crystal & symmetry & system & theory & result \\
\hline
ScSbSe2Te & - & sheet, +2% biaxial strain in its plane & HSEsol & calculated direct band gap 1.657 eV \\
ordered GaTe$_{0.25}$Se$_{0.75}$ & P3m1 & - & PET-OMAD-S+D3(BJ) (machine-learned potential) & frequency of the lowest Γ-point optical mode (negative values denote imaginary frequencies) 15.29 cm⁻¹ \\